[PET-OMat-S (machine-learned potential)] VW4HfN6 [No. 156] (remark: not the ground state): K_0 = 318 GPa